With transition-state theory on HSE06-D3(BJ)//r²SCAN+rVV10, we obtain for the reaction O-H* + MoO2Cl2 → O-MoO2Cl* + HCl at a full inhibitor layer of tris(dimethylamino)(methyl)silane (bound by SiMe(NMe2)3 + H* → SiC5H15N2* + C2H7N; 1.4 per nm²), less one molecule per cell, on amorphous SiO2 with 4.1 OH per nm² (1.45 nm² cell, gas at 10 Pa) (remark: not checked against measurements; one patch of a glass that a learned potential made; the slab has a lower form; with estimated vibrations) a log10 of the net turnover frequency in s⁻¹ at 250 °C, neglecting competing reactions of 1.1, a log10 of the net turnover frequency in s⁻¹ at 400 °C, neglecting competing reactions of 0.6 and a log10 of the net turnover frequency in s⁻¹ at 550 °C, neglecting competing reactions of 0.3.